Simulation summary

We ran GFN1-xTB (tight binding) on CuPt-ordered GaP₀.₅As₀.₅ (under biaxial strain of +2.25% in the (0001) plane, other dimensions fixed) and found that its frequency of the lowest Γ-point optical mode (negative values denote imaginary frequencies) is 60.82 cm⁻¹. When ordered LiCl₀.₅Br₀.₅ (P3m1) (-1% (0001) biaxial strain) is calculated with r2SCAN, the frequency of the lowest Γ-point optical mode (negative values denote imaginary frequencies) is 58.07 cm⁻¹ and the orientationally averaged electronic relative permittivity ε_r,∞ is 2.546. We ran PET-OMAD-S (machine-learned potential) on a two-dimensional structure of GeSe (both in-plane lattice constants changed by +3%) and found that its frequency of the lowest Γ-point optical mode (negative values denote imaginary frequencies) is 73.83 cm⁻¹. When LaRu2Si2 (I4/mmm) is calculated with SevenNet-0 (machine-learned potential), the frequency of the lowest Γ-point optical mode (negative values denote imaginary frequencies) is 76.32 cm⁻¹. We ran PBEsol on cubic perovskite SnHfO₃ (at 12 GPa) and found that its frequency of the lowest Γ-point optical mode (negative values denote imaginary frequencies) is -189.2 cm⁻¹, its orientationally averaged electronic relative permittivity ε_r,∞ is 7.595, its zero-frequency electronic refractive index (directional average) is 2.756 and its optical birefringence (extraordinary minus ordinary) is 0.000. We ran PBE on ordered AlP₀.₇₅As₀.₂₅ (Amm2) (+1% (001) biaxial strain) and found that its frequency of the lowest Γ-point optical mode (negative values denote imaginary frequencies) is 89.34 cm⁻¹, its orientationally averaged electronic relative permittivity ε_r,∞ is 8.497 and its zero-frequency electronic refractive index (directional average) is 2.915. We ran MACE-MPA-0 (machine-learned potential) on Pb₂ZrSnO₆ (I4mm) and found that its frequency of the lowest Γ-point optical mode (negative values denote imaginary frequencies) is -82.08 cm⁻¹. When Ta₂TiCrO₈ (Imm2) is calculated with PET-OMat-S (machine-learned potential), the frequency of the lowest Γ-point optical mode (negative values denote imaginary frequencies) is 103.3 cm⁻¹. We ran PBEsol on a two-dimensional structure of BiSbSe₂Te and found that its frequency of the lowest Γ-point optical mode (negative values denote imaginary frequencies) is 46.80 cm⁻¹. We ran r2SCAN on Cu₂AlGaO₄ (P3̄m1) and found that its frequency of the lowest Γ-point optical mode (negative values denote imaginary frequencies) is 63.21 cm⁻¹. When Sr₂HfNbO₆ (P4/m) is calculated with MACE-MPA-0 (machine-learned potential), the frequency of the lowest Γ-point optical mode (negative values denote imaginary frequencies) is 44.58 cm⁻¹. We ran Stillinger-Weber (force field) on CdHg₃SeTe₃ (Pmm2) and found that its frequency of the lowest Γ-point optical mode (negative values denote imaginary frequencies) is 41.27 cm⁻¹. When SnO₂ (Pbcn) (cell parameters taken from TiO₂) is calculated with rigid-ion Morse (force field), the frequency of the lowest Γ-point optical mode (negative values denote imaginary frequencies) is 166.9 cm⁻¹. When ordered PbSe₀.₅Te₀.₅ (P3m1) (cell parameters taken from Hg₂SeTe) is calculated with PBE, the frequency of the lowest Γ-point optical mode (negative values denote imaginary frequencies) is 24.20 cm⁻¹. When a sheet of GaTe (+3% biaxial strain in its plane) is calculated with PBEsol, the frequency of the lowest Γ-point optical mode (negative values denote imaginary frequencies) is 40.61 cm⁻¹. We ran PBE on GaAlO₃ (Pm3̄m) and found that its frequency of the lowest Γ-point optical mode (negative values denote imaginary frequencies) is -291.4 cm⁻¹.